formula; system; theory; remark; result
TiI4* on Si-terminated TiSi(210) (cell axes b < c < a); -; detailed balance with unit sticking on optB88-vdW//rev-vdW-DF2; the same calculation in rev-vdW-DF2 missed its lab check on binding energies; "log10 of the desorption rate constant in s⁻¹ (200 °C) -13.9; log10 of the desorption rate constant in s⁻¹ (300 °C) -8.4; log10 of the desorption rate constant in s⁻¹ (400 °C) -4.6"
α-cristobalite SiO2(101) with 4.9 single silanols per nm²; "N atom (in Cl2H2NSi; bonded to 2 H and Si; accepting an H bond from O, donating an H bond to O) of the adsorbed product of the step O-SiCl3* + NH3 → O-SiCl2(NH2)* + HCl (earlier: SiCl4 binds at O-H and loses Cl as HCl), coverage 0.61 per nm²"; r2SCAN+rVV10; the product may have lower forms; "shortest bond length N-H 1.01 Å; longest bond length N-H 1.02 Å; bond length N-Si 1.71 Å; hydrogen-bond length from H to its acceptor (accepted from O) 1.84 Å; hydrogen-bond length from H to its acceptor (donated to O) 2.17 Å; height above the adsorbate-free surface's top heavy atom 1.5 Å"
In-Zn-O in the amorphous phase (In:Zn at. ratio 1:3); "In atom (bonded to 6 O; 3.92 Å from the defect) at an O vacancy (charge +2; the missing O was bonded to 1 In and 3 Zn; nearest metals Zn at 2.0 Å, Zn at 2.3 Å, In at 2.6 Å, Zn at 2.7 Å and Zn at 3.3 Å)"; r2SCAN; "not checked against measurements; a learned potential made the glass; without the cell's charged background, about 0.2 eV higher per unit of positive charge; with the core hole its sign may differ"; "initial-state In 1s binding-energy shift (relative to its element's mean in the defect-free film) -0.24 eV; initial-state In 1s binding-energy shift (relative to the same atom without the defect) -0.06 eV"
gas-phase reaction SiMe3Cl + H2O → SiMe3(OH) + HCl; -; transition-state theory on ωB97M-V//PBE0-D3(BJ); "not checked against measurements; the barrier from the reactants' complex may be much higher"; "log10 of the rate per molecule in s⁻¹ under 100 Pa of the co-reactant (200 °C) -8.8; log10 of the rate per molecule in s⁻¹ under 100 Pa of the co-reactant (300 °C) -6.8; log10 of the rate per molecule in s⁻¹ under 100 Pa of the co-reactant (400 °C) -5.4"
a-Si3N4 surface bearing 4.3 NH2 groups and 4.3 NH groups per nm²; "reaction N-H* + Ru(tmm)(CO)3 → N-Ru(CO)3(tmm·H)* (Ru(tmm)(CO)3 = tricarbonyl(trimethylenemethane)ruthenium) at a full inhibitor layer of CF3COOH (bound by CF3COOH + NH2* → C2O2F3* + NH3; 3.4 per nm²), less one molecule per cell,, 1.16 nm² periodic slab, gas held at 10 Pa"; transition-state theory on HSE06-D3(BJ)//r2SCAN+rVV10; "not checked against measurements; from a constrained structure, not a true saddle; its edge-sharing tetrahedra may be unusually reactive; one patch of a glass that a learned potential made; the slab has a lower form; the true top may be higher; with estimated vibrations"; "Arrhenius activation energy of the reaction from the adsorbed state (250 °C) 1.24 eV; log10 of the rate constant of the reaction from the adsorbed state in s⁻¹ (250 °C) 1.2; log10 of the reverse rate constant in s⁻¹ (250 °C) 8.3; log10 of the forward rate per site in s⁻¹, ignoring the reverse reaction (250 °C) -6.8"
low-density amorphous InGaZnO4 (5.53 g/cm³); "O atom (bonded to 1 In and 2 Ga; 2.74 Å from the defect) at interstitial H (charge -1; as a hydroxyl; nearest metals Ga at 2.3 Å, Ga at 2.4 Å, Ga at 3.0 Å, Ga at 3.0 Å and Ga at 3.1 Å)"; r2SCAN; "not checked against measurements; a learned potential made the glass; metals trap two of the electrons, and in HSE06 such forms are almost never as stable as charge +1; includes a lasting rearrangement of the glass; without the cell's charged background, about 0.2 eV higher per unit of positive charge; with the core hole its sign may differ"; "initial-state O 1s binding-energy shift (relative to its element's mean in the defect-free film) 0.34 eV; initial-state O 1s binding-energy shift (relative to the same atom without the defect) 0.00 eV"
chlorine substituting for oxygen in amorphous indium gallium oxide with In:Ga = 1:2; former O site (4 × Ga, originally 1.88, 1.94, 2.03, 2.07 Å), E_F at CB edge, vs. 1/2 Cl2 and 1/2 O2; HSE06 (relaxed in HSE06); "a learned potential made the glass; not checked against measurements; one site in one model; includes a lasting rearrangement of the glass"; "formation energy (charge +1) 3.36 eV; formation energy (charge -1) 4.39 eV"
adsorbate-free Ru(0001); "Cl atom (in CH3Cl2Si; bonded to Si, and to Ru of the surface; one of 2 alike) of reacted SiMeCl3 (split into CH3Cl2Si (on Ru) and Cl (on Ru)), areal coverage of 0.99 per square nanometer"; RPBE ΔSCF on r2SCAN+rVV10 geometries; "its lab check passed, but had no case like this; other products may be lower"; core-level Cl 2p3/2 binding energy (from the Fermi level, calibrated to one measured line) 199.13 eV